Calculated properties

## CH3SiNO (Pnma), at 6 GPa
r²SCAN+D3(BJ) results
atomic volume: 9.3 Å^3/atom

## SnS (P6_3mc), at 1.5 GPa
MS1 results
enthalpy relative to the rock-salt phase: 162.7 meV/atom